At the PET-OMat-S (machine-learned potential) level, tetragonal WSi2 [I4/mmm] (-1% uniaxial strain along [001]) shows an energy relative to the unstrained structure of 1.990 meV/atom and a uniaxial stress σ (positive in tension) of -4.614 GPa. At the Tersoff (force field) level, ordered Ge0.375Si0.625 [#25] (+3% equibiaxial strain in (001)) shows an energy relative to the unstrained structure of 16.76 meV/atom and an average in-plane normal stress (+ tensile, − compressive) of 4.142 GPa. At the PET-MAD-S 1.6 (machine-learned potential) level, Zn6CN2Te [Pmn21] (+2.4% biaxial strain in the (100) plane) shows an energy relative to the unstrained structure of 5.021 meV/atom and an average in-plane normal stress (+ tensile, − compressive) of 1.889 GPa. At the DFT-PBE level, TiWO5 [Pmn21] (+1% biaxial strain in the (010) plane, other dimensions held) shows an energy relative to the unstrained structure of 3.334 meV/atom and an average in-plane normal stress (+ tensile, − compressive) of 3.867 GPa. According to PET-OMAD-S (machine-learned potential), MgGeN2 [#160] ((0001) biaxial strain, ε_∥ = +2%, ε_⊥ = 0) has an energy relative to the unstrained structure of 10.05 meV/atom and an average in-plane normal stress (+ tensile, − compressive) of 6.347 GPa. At the PET-MAD-S 1.6 (machine-learned potential) level, Nb2O5 [#25] ((001) biaxial strain, ε_∥ = +4.5%, ε_⊥ = 0) shows an energy relative to the unstrained structure of 57.92 meV/atom and an average in-plane normal stress (+ tensile, − compressive) of 15.50 GPa. According to DFT-PBE, Pb4Zn2SeTe5 [Pm] (+1% uniaxial strain along [100], other dimensions held) has an energy relative to the unstrained structure of 0.167 meV/atom and a uniaxial stress σ (positive in tension) of 0.228 GPa. According to PET-MAD-S 1.6 (machine-learned potential), ordered Cd0.5Hg0.5S [#156] ([0001] axis strained uniaxially by +1%) has an energy relative to the unstrained structure of 0.462 meV/atom and a uniaxial stress σ (positive in tension) of 0.597 GPa. According to DFT-PBEsol, 19H-SiC [P3m1] (+1.5% uniaxial strain along [0001]) has an energy relative to the unstrained structure of 3.775 meV/atom and a uniaxial stress σ (positive in tension) of 7.812 GPa. At the BLYP level, Pb3Ti2SnO9 [#8] ([001] axis strained uniaxially by -1%) shows an energy relative to the unstrained structure of 0.365 meV/atom and a uniaxial stress σ (positive in tension) of -0.755 GPa. At the CHGNet 0.3.0 (machine-learned potential) level, Sr2RuO2S2 [#139] (-0.75% equibiaxial strain in (110)) shows an energy relative to the unstrained structure of 0.722 meV/atom and an average in-plane normal stress (+ tensile, − compressive) of -0.876 GPa. At the PET-OMAD-S+D3(BJ) (machine-learned potential) level, rock-salt AgI (+0.8% equibiaxial strain in (001)) shows an energy relative to the unstrained structure of 0.997 meV/atom and an average in-plane normal stress (+ tensile, − compressive) of 0.769 GPa.